MnFe2TcO6 (R3)
functional: PBEsol with spin-orbit coupling, self-consistent
MAE per unit volume K from self-consistent PBEsol calculations: 0.61 MJ/m³
self-consistent PBEsol magnetocrystalline anisotropy energy per magnetic atom: 0.102 meV